First-principles data

According to r2SCAN+rVV10, Cs6I3Cl2F in C2/m has a hull distance of 71 meV atom⁻¹, a cohesion energy of 3.14 eV per atom, a volumetric mass density of 3.94 g/cm3 and a spin-orbit-corrected formation energy per atom of -2.091 eV per atom.
At the r2SCAN+rVV10 level, Np1 Se4 Tl2 Tm1 in P2/m shows a conduction-band effective mass along b of 0.30 mₑ, a me* at 2° from [10−1] of 1.4 mₑ and a me* at 5° from [101] of 1.9 mₑ.
At the r²SCAN level, Ba1 Ga2 Ge1 Zn1 in Imm2 shows a stiffness matrix element C11 of 95.2 GPa, a stiffness matrix element C12 of 33.0 GPa, a stiffness matrix element C13 of 37.2 GPa, a stiffness matrix element C22 of 97.9 GPa, a stiffness matrix element C23 of 37.5 GPa and a stiffness matrix element C33 of 94.9 GPa.
At the r2SCAN+rVV10 level, Al2PuBr8 in C2/c shows a net magnetization of 0.19 T.
According to r²SCAN, Au3 Ba2 Sn5 in C2/c has an average Bader volume of Ba of 27.7 Å³, an average Bader volume of Au of 28.5 Å³ and an average Bader volume of Sn of 26.5 Å³.
At the r²SCAN level, LaRhCuAl2 in P4/nmm shows a principal EFG component Vzz at the Cu site of 0.60 ×10²¹ V/m², an electric field gradient asymmetry η at the copper nucleus of 0.00, a Cu quadrupolar coupling constant CQ (absolute value) of 3.17 MHz and a Cu NQR frequency ν_NQR (highest line) of 1.59 MHz.
At the r²SCAN level, B2 Co3 Er1 in P6/mmm shows a principal EFG component Vzz at the Co site of 4.47 ×10²¹ V/m², an electric field gradient asymmetry η at the cobalt nucleus of 0.56, a Co quadrupolar coupling constant CQ (absolute value) of 45.4 MHz, a Co NQR frequency ν_NQR (highest line) of 9.41 MHz, a principal EFG component Vzz at the B site of -0.25 ×10²¹ V/m² and an electric field gradient asymmetry η at the boron nucleus of 0.04.
At the r²SCAN level, Au4 Ru1 Y5 in P4/mmm shows a G-modulus of 36.2 GPa, a modulus of elasticity in tension of 96.8 GPa, a Poisson's ratio of 0.34, a volumetric mass density of 9.92 g/cm3, a bulk modulus B of 99.1 GPa and a universal anisotropy index A^U of 0.01.